DFT results

rhombohedral BaO3Ti, Au_Ti by HSE06 hybrid DFT => nearest-neighbor Au-O distance (charge state -3) 2.23 Å, magnitude of the Au displacement from its lattice site for defect charge -3 0.04 Å
paratellurite (tellurium dioxide), Au-on-Te substitution by r2SCAN meta-GGA => nearest-neighbor Au-O distance (charge state +1) 2.00 Å, magnitude of the Au displacement from its lattice site for defect charge +1 0.48 Å, nearest-neighbor Au-O distance (charge state -1) 2.02 Å, magnitude of the Au displacement from its lattice site for defect charge -1 0.56 Å, nearest-neighbor Au-O distance (charge state -2) 2.07 Å, magnitude of the Au displacement from its lattice site for defect charge -2 0.64 Å
O6Pb2TiZr (No. 160), Au_Zr by DD-RSH-CAM (remark: this charge state isn't settled) => nearest-neighbor Au-O distance (charge state +4) 1.93 Å, magnitude of the Au displacement from its lattice site for defect charge +4 0.33 Å, nearest-neighbor Au-O distance (charge state +3) 1.94 Å, magnitude of the Au displacement from its lattice site for defect charge +3 0.30 Å, nearest-neighbor Au-O distance (charge state +1) 1.93 Å, magnitude of the Au displacement from its lattice site for defect charge +1 0.32 Å
alpha-quartz GeO2 (P3121), Au on Ge's site by r2SCAN meta-GGA => nearest-neighbor Au-O distance (charge state -1) 1.99 Å, magnitude of the Au displacement from its lattice site for defect charge -1 0.12 Å, nearest-neighbor Au-O distance (charge state -3) 2.02 Å, magnitude of the Au displacement from its lattice site for defect charge -3 1.15 Å